Simulation summary

1. Cd3TeS2 in Cmc2_1, no. 36: HSE06 magnetization M 0.00 μ_B/atom
2. SrMg3In2 intermetallic in P6/mmm, no. 191: r2SCAN+rVV10 shear modulus 23 GPa, modulus of elasticity in tension 57 GPa